First-principles data

compound  symmetry  case  method  result  experiment
V4MoRh5  P4/mmm  Ti at the vanadium position (site 1 of 2), Ti doping level: 12.5%  r²SCAN-L  density of states N(E) averaged over approximately EF ± 0.4 eV 1.060 states/eV per atom  -
CoNi  P-6m2  -  DFT-PBEsol  density of states N(E) averaged over approximately EF ± 0.4 eV 1.127 states/eV per atom; spin polarization ratio near the Fermi energy -68.37 %; max. atomic spin moment ms 1.644 μB; magnetocrystalline anisotropy energy (MAE, easy axis positive) 0.082 meV/atom; uniaxial magnetocrystalline anisotropy constant Ku (positive for easy axis) 1.273 MJ/m³; M_orb for the most magnetic atomic species 0.063 μB  Co0.5Ni0.5 (alloy, Fm-3m): magnetic anisotropy constant -0.0108 MJ/m³ (293 K, K1; composition in %); CoNi (Fm-3m): ordered moment 1.8 μB (for Co, neutron diffraction)
aluminium diboride (AlB2)  P6/mmm  Au at the Al position, Au doping level: 12.5%  DFT-HSE06  density of states N(E) averaged over approximately EF ± 0.4 eV 0.130 states/eV per atom  -
Sc5As2Se2  Cmce  -  DFT-PBEsol  density of states N(E) averaged over approximately EF ± 0.4 eV 0.728 states/eV per atom  -